{"formula": "U3Pd3Ga8", "sg": "C2/m", "xc": "r2SCAN", "formation energy per atom [eV/atom]": -0.51}
{"formula": "MgZnS2", "sg": "#122", "xc": "HSE06", "formation energy per atom [eV/atom]": -1.26}
{"formula": "Ag6Ni5O8", "sg": "#10", "xc": "r2SCAN", "formation energy per atom [eV/atom]": -0.74}
{"formula": "LiGd2Al", "sg": "#225", "xc": "r2SCAN", "formation energy per atom [eV/atom]": -0.22}
{"formula": "K3Cr2AgAs4", "sg": "#12", "xc": "r2SCAN", "formation energy per atom [eV/atom]": -0.34}
{"formula": "HfNi4Au", "sg": "F-43m", "xc": "r2SCAN", "formation energy per atom [eV/atom]": -0.43}
{"formula": "MnGeTe2", "sg": "#31", "xc": "r²SCAN+rVV10", "formation energy per atom [eV/atom]": -0.28}
{"formula": "YGeB", "sg": "#187", "xc": "r2SCAN", "formation energy per atom [eV/atom]": -0.55}
{"formula": "NiTe3", "sg": "#167", "xc": "r²SCAN+rVV10", "formation energy per atom [eV/atom]": -0.08}
{"formula": "Mn3Pd3Ge2", "sg": "#189", "xc": "r2SCAN", "formation energy per atom [eV/atom]": -0.34}
{"formula": "NaInTeSe", "sg": "I212121", "xc": "HSEsol", "formation energy per atom [eV/atom]": -0.80}
{"formula": "Pb2As2O7", "sg": "C2", "xc": "r2SCAN", "formation energy per atom [eV/atom]": -1.39}
{"formula": "Mn3Bi2", "sg": "#72", "xc": "r2SCAN", "formation energy per atom [eV/atom]": 0.04}
{"formula": "ScIr2B2", "sg": "#70", "xc": "r2SCAN", "formation energy per atom [eV/atom]": -0.72}
{"formula": "Li2Mg(CO3)2", "sg": "#2", "xc": "r²SCAN+rVV10", "formation energy per atom [eV/atom]": -2.13}
{"formula": "LiFePd2", "sg": "Fm-3m", "xc": "r2SCAN", "formation energy per atom [eV/atom]": -0.28}
{"formula": "LuRhIn5", "sg": "P4/mmm", "xc": "r2SCAN", "formation energy per atom [eV/atom]": -0.47}
{"formula": "YAlO3", "sg": "#140", "xc": "r2SCAN", "formation energy per atom [eV/atom]": -3.59, "expt.": "YAlO3 (perovskite, Pnma): formation enthalpy -1813.4 kJ/mol (298 K)"}
{"formula": "BaSrTiO4", "sg": "#2", "xc": "r2SCAN", "formation energy per atom [eV/atom]": -3.28, "expt.": "BaSrTiO4 (phase not stated): formation enthalpy -2276.1 kJ/mol, or -3.37 eV/atom"}
{"formula": "KTl", "sg": "#64", "xc": "r2SCAN", "formation energy per atom [eV/atom]": -0.18, "expt.": "formation enthalpy -13.5 kcal/mol, or -0.293 eV/atom (298 K)"}
{"formula": "VMo2C2", "sg": "Pbcn", "xc": "r2SCAN", "formation energy per atom [eV/atom]": -0.30}
{"formula": "RbNbBr8", "sg": "I-4m2", "xc": "HSEsol", "formation energy per atom [eV/atom]": -0.91}
{"formula": "Rb3CoCl5", "sg": "#140", "xc": "r²SCAN+U", "formation energy per atom [eV/atom]": -1.88}
{"formula": "P2NH3I4", "sg": "#1", "xc": "PBE+D3", "formation energy per atom [eV/atom]": -0.13}